Simulation summary

According to r2SCAN meta-GGA, Ba2Ta2O7 (barium tantalum oxide) (space group #63) has a crystallographic density Dx of 7.64 g/cm^3, a formation energy with respect to competing phases of 14 meV per atom and a cohesive energy of 6.92 eV/atom.
According to r2SCAN meta-GGA, K2ZnSiTe4 (space group I-42m) has a crystallographic density Dx of 4.40 g/cm^3, a formation energy with respect to competing phases of 1 meV per atom and a cohesive energy of 2.86 eV/atom.
According to r2SCAN meta-GGA, double perovskite Ba2YSbO6 has a crystallographic density Dx of 6.44 g/cm^3, a formation energy with respect to competing phases of -110 meV per atom and a cohesive energy of 5.73 eV/atom.
According to r2SCAN meta-GGA, MnCo (space group Pm-3m) has a crystallographic density Dx of 8.25 g/cm^3, a formation energy with respect to competing phases of 70 meV per atom, a cohesive energy of 4.08 eV/atom and a density of states at the Fermi level of 0.74 per eV per atom.
At the r²SCAN+rVV10 level, Li3TbTe3 (lithium terbium telluride) (space group #148) shows a crystallographic density Dx of 4.87 g/cm^3 and a formation energy with respect to competing phases of 31 meV per atom.
According to r²SCAN+rVV10, α-arsenic monosulfide has a crystallographic density Dx of 3.55 g/cm^3, a formation energy with respect to competing phases of 24 meV per atom and a cohesive energy of 3.21 eV/atom. In the lab, As4S4 (P21/c) shows a density of 3.506 g/cm³ (α, monoclinic).
At the r2SCAN meta-GGA level, Ta3NiB3 (tantalum nickel boride) (space group #63) shows a crystallographic density Dx of 13.59 g/cm^3, a formation energy with respect to competing phases of 20 meV per atom, a cohesive energy of 7.50 eV/atom and a density of states at the Fermi level of 0.47 per eV per atom.
According to r2SCAN meta-GGA, PbZn2F6 (lead zinc fluoride) (space group #162) has a crystallographic density Dx of 5.79 g/cm^3, a formation energy with respect to competing phases of 10 meV per atom and a cohesive energy of 3.80 eV/atom.